Simulation summary

Task: estimate the r²SCAN result for amorphous Hf–Ta–Zr–La–O (23.2 at.% Hf, 4 at.% Ta, 3.3 at.% Zr, 2.6 at.% La and 66.9 at.% O) (remark: a learned potential made the glass).
Answer: static dielectric constant ε0 22.1

Task: estimate the r²SCAN+rVV10 result for amorphous Si–Zn–O (31.5 at.% Si, 2.7 at.% Zn and 65.8 at.% O) (remark: a learned potential made the glass).
Answer: mass density (ρ) 2.348 g/cm^3, E-modulus 63.1 GPa, average cation CN 3.92, average distance between bonded atoms 1.634 Å and formation energy -2.89 eV atom⁻¹

Q: What does HSE06 give for amorphous GeAsSbTeSe (atomic ratio Ge:As:Sb:Te:Se = 8:27:16:40.2:8.8) (remark: a learned potential made the glass)?
A: The computed electronic band gap ignoring tail states is 1.42 eV.

Q: What does r²SCAN with HSE06's shift give for amorphous GeAsSe (atomic ratio Ge:As:Se = 46:16:38) (remark: a learned potential made the glass; this method failed a lab check: Tauc gap, between like materials)?
A: The computed band gap energy by the Tauc method is 0.684 eV.

Q: What does r²SCAN give for amorphous Zr38Te62 oxide (remark: a learned potential made the glass)?
A: The static dielectric constant ε0 is 18.2.

Task: estimate the r²SCAN result for amorphous CoSiB (atomic ratio Co:Si:B = 62:10:28) (remark: a learned potential made the glass).
Answer: mass density (ρ) 7.628 g/cm^3, average coordination number 11.7, average distance between bonded atoms 2.346 Å and formation energy -0.0798 eV atom⁻¹

Task: estimate the r²SCAN result for amorphous Sn55Ga19Si18Al8 oxide (remark: a learned potential made the glass).
Answer: static dielectric constant ε0 11.0

Task: estimate the r²SCAN result for amorphous Si–Al–La–O (24.6 at.% Si, 8.4 at.% Al, 2.1 at.% La and 64.9 at.% O) (remark: a learned potential made the glass).
Answer: formation energy -2.999 eV atom⁻¹

Q: What does r²SCAN give for amorphous Si–B–Al–O–N (34.4 at.% Si, 2.3 at.% B, 1.9 at.% Al, 33.7 at.% O and 27.6 at.% N) (remark: a learned potential made the glass)?
A: The static dielectric constant ε0 is 5.78.

Q: What does r²SCAN give for amorphous Al–Y–Sr–O (22.9 at.% Al, 10.8 at.% Y, 7.9 at.% Sr and 58.4 at.% O) (remark: a learned potential made the glass)?
A: The static dielectric constant ε0 is 11.7.

Q: What does r²SCAN give for amorphous Zr–Al–La–Nb–O (14.6 at.% Zr, 9.9 at.% Al, 7.1 at.% La, 3.9 at.% Nb and 64.5 at.% O) (remark: a learned potential made the glass)?
A: The static dielectric constant ε0 is 19.6.

Task: estimate the r²SCAN+rVV10 result for amorphous GeSbSe (atomic ratio Ge:Sb:Se = 25:35:40) (remark: a learned potential made the glass).
Answer: mass density (ρ) 5.258 g/cm^3, E-modulus 28.4 GPa, average coordination number 2.92, average distance between bonded atoms 2.615 Å and formation energy -0.0628 eV atom⁻¹

Task: estimate the r²SCAN+rVV10 result for amorphous Sn–In–Zr–O (15.6 at.% Sn, 13.1 at.% In, 6.7 at.% Zr and 64.5 at.% O) (remark: a learned potential made the glass).
Answer: mass density (ρ) 6.552 g/cm^3, E-modulus 128 GPa, average cation CN 6.00, average distance between bonded atoms 2.122 Å and formation energy -2.15 eV atom⁻¹

Q: What does r²SCAN with HSE06's shift give for amorphous Ti–Hf–Al–O (17.7 at.% Ti, 12.2 at.% Hf, 4.1 at.% Al and 66 at.% O) (remark: a learned potential made the glass)?
A: The computed band gap energy by the Tauc method is 4.13 eV and the n (λ = 633 nm) is 2.204.

Task: estimate the r²SCAN with HSE06's shift result for amorphous Ge–Si–O (27 at.% Ge, 6.3 at.% Si and 66.7 at.% O) (remark: a learned potential made the glass).
Answer: computed band gap energy by the Tauc method 5.16 eV and n (λ = 633 nm) 1.604

Task: estimate the r²SCAN+rVV10 result for amorphous Zr–Ti–Nb–O (13.9 at.% Zr, 12.3 at.% Ti, 6.1 at.% Nb and 67.7 at.% O) (remark: a learned potential made the glass).
Answer: mass density (ρ) 4.761 g/cm^3, E-modulus 120 GPa, average cation CN 6.02, average distance between bonded atoms 2.034 Å and formation energy -3.36 eV atom⁻¹